Calculated properties

With r2SCAN+rVV10//rev-vdW-DF2, we obtain for the reaction SiH3OCH3* → SiH2OCH3* + H* on Si-terminated ZrSi2(021) (axes c < a < b) (remark: the same calculation in rev-vdW-DF2 missed its lab check) an activation barrier from the adsorbed reactant of 0.43 eV and an energy of the transition state relative to the gas-phase reactant of -0.62 eV. Calculations on a metal–ferroelectric–metal stack (P4mm PbZr0.5Ti0.5O3 (001) film, IrO2 (101) electrodes with O termination, short-circuited) (11 cation planes thick, ending in PbO, ordered alloy, rutile IrO2 strained to fit the film, single domain) with TASK on r2SCAN+rVV10 geometries (remark: the same calculation in HSE06 missed its lab check; the electrode is strained by up to 5.9%; an interface reacted) yield an electron barrier (interface that the polarization points away from) of 2.17 eV, an electron barrier (interface that the polarization points toward) of 1.57 eV, a hole barrier (interface that the polarization points away from) of 1.24 eV and a hole barrier (interface that the polarization points toward) of 1.84 eV.